First-principles data

Compound; Space group; Theory; Density of states within about 0.2 eV of the Fermi level [states/eV per atom]
ZnCu4In; F-43m; PBEsol; 0.413